Simulation summary

Formula, Symmetry, Method, Result
C18H32MnN2O8P2, P-1, r2SCAN+rVV10, Mn magnetic moment 4.18 μ_B
Na4MnCr3Se8, R-3m, DFT-r2SCAN, Mn magnetic moment 4.01 μ_B; Cr magnetic moment 2.96 μ_B